GGA-PBE gives trigonal Ge2 O8 Pb1 Si1 (P3, no. 143) a ρ_calc of 3.632 g/cm³, an average nearest-neighbor distance ⟨d_NN⟩ of 1.725 Å, a length of lattice vector a of 5.313 Å, a c-axis length of 9.509 Å and a mean Pb-site bond distance (CN = 4) of 2.060 Å.